| formula | space group | system | theory | remark | result |
|---|---|---|---|---|---|
| Al2 Ni3 Ta1 | No. 123 | - | PBEsol | without LO-TO splitting | maximum zone-center phonon frequency (no LO-TO splitting) 346 cm^-1 |
| PuCl3 | P63/m | - | WC | - | largest local spin magnetic moment μ_spin 4.862 μ_B |
| ordered Cd₀.₂₅Zn₀.₇₅Se₀.₅Te₀.₅ | No. 160 | +1.5% uniaxial strain parallel to [112̄0] | HSE06 | without LO-TO splitting | maximum zone-center phonon frequency (no LO-TO splitting) 222 cm^-1 |
| Au1 O2 Y1 | No. 166 | - | HSE06 | - | E_onset (α = 10 μm⁻¹) 3.744 eV; spectral reflectance at 589 nm 14.05 %; 589 nm refractive index 2.199; imaginary part of the refractive index at 589 nm 0.000; imaginary part of the refractive index at 193 nm 0.604 |
| Cd2 Hg1 Mg3 S6 | No. 12 | - | r2SCAN | - | calculated band gap E_g 1.87 eV |
| La1 Si3 Zn4 | No. 123 | - | PET-OMat-S (machine-learned potential) | - | lowest Γ-point phonon frequency excluding acoustic modes (imaginary reported as negative) 57.83 cm^-1 |
| AgAuICl | Cm | - | PBEsol | without LO-TO splitting | maximum zone-center phonon frequency (no LO-TO splitting) 320 cm^-1 |
| Br4 Ca1 Pb3 Te2 | No. 6 | - | r2SCAN+rVV10 | - | mean bond length at the Pb site for 6-fold coordination 3.146 Å; mean bond length at the Ca site for 6-fold coordination 3.053 Å |
| Ba1 Ga4 O9 Sr2 | No. 155 | - | PBEsol | without LO-TO splitting | maximum zone-center phonon frequency (no LO-TO splitting) 714 cm^-1 |
| Cl2 I1 Rb1 | No. 194 | in the KICl₂ lattice | MACE-MPA-0 (machine-learned potential) | without LO-TO splitting | maximum zone-center phonon frequency (no LO-TO splitting) 331 cm^-1 |
| Be1 Cu2 Ge1 Te4 | No. 121 | in the BeCu₂SiTe₄ lattice | mBEEF | - | near-Fermi-level density of states (DOS, window half-width ≈ 0.2 eV) 0.097 states/eV per atom |
| In2Ga3As4P | I-4m2 | - | r2SCAN | - | calculated band gap E_g 0.64 eV |
| AlB2-type HfB₂ | No. 191 | - | r2SCAN | - | c-axis resistivity scaling figure of merit (ρ_0λ) 23.18 10⁻¹⁶ Ω m² |
| Cu1 La1 Pt1 Y1 | No. 38 | - | PBEsol | - | electrical resistivity at 300 K 32.6 uOhm cm |
| ordered Ti₄FeZn₀.₅Cd₀.₅ | No. 139 | +1.5% uniaxial strain parallel to [001] | r2SCAN+rVV10 | - | near-Fermi-level density of states (DOS, window half-width ≈ 0.4 eV) 0.705 states/eV per atom; strain energy E_s 1.200 meV/atom; uniaxial normal stress (compression negative) 1.514 GPa |
| Ba1 Bi1 Ca1 F1 | No. 129 | - | SCAN+rVV10 | - | ΔH_f -2.19 eV/atom |
| Ag3 Rb1 Se1 Te1 | No. 156 | - | LDA | - | ΔH_f -0.29 eV/atom |
| Ag2 Ba1 Hf1 S2 Se2 | No. 5 | - | PET-OMat-S+D3(BJ) (machine-learned potential) | - | cell volume per atom 25.9 Å³ per atom |
| Co1 Ni1 Ta4 | No. 97 | uniaxial ε_[001] = +1.5%, ε_⊥ = 0 | HSE06 | - | near-Fermi-level density of states (DOS, window half-width ≈ 0.2 eV) 0.740 states/eV per atom; strain energy E_s 4.406 meV/atom; uniaxial normal stress (compression negative) 6.038 GPa |
| Rh1 Ru2 Ta1 | No. 119 | - | MACE-MPA-0 (machine-learned potential) | - | c44 157.5 GPa; polycrystalline Poisson's ratio ν (Hill average) 0.302; v_L (polycrystal) 5.764 km s⁻¹; polycrystalline transverse sound velocity 3.067 km s⁻¹; θ_D from elastic constants 414.9 K |
| C4 Nb1 Ti7 | No. 160 | - | MACE-MPA-0 (machine-learned potential) | - | G_Hill 57.22 GPa; VRH-averaged elastic modulus E 151.8 GPa; c11 252.6 GPa; c12 105.9 GPa; c13 80.46 GPa; c33 273.8 GPa |
| Fr2AgSbBr2Cl4 | I4/mmm | - | PET-MAD-S 1.6 (machine-learned potential) | - | G_Hill 11.40 GPa; VRH-averaged elastic modulus E 30.24 GPa; c11 44.89 GPa; c12 22.80 GPa; c13 16.55 GPa; c33 60.68 GPa |
| Ba1 Pb1 Pd1 Si2 | No. 107 | - | HSE06 | - | near-Fermi-level density of states (DOS, window half-width ≈ 0.2 eV) 0.311 states/eV per atom |
| Pd2 Ta1 | No. 71 | - | PET-MAD-S 1.6 (machine-learned potential) | doubtful: it relaxed to a cell whose proportions differ from the given one's by over 8% | ΔH_f -0.44 eV/atom |